## Hf2SnS6 (P-31m)
HSE06+D3 results
electron effective mass: 0.52 electron masses

## Nb₄C₂SiGe (P-6m2), N dopant on a C site (N_C), site fraction 1/8
OFR2 results
density of states within about 0.4 eV of the Fermi level: 0.393 states/eV per atom